Computed values

Within HSE, MgBe<sub>3</sub>S<sub>3</sub>Se (space group P3m1, #156) is found to have a mean atomic volume of 17.0 Å³/atom.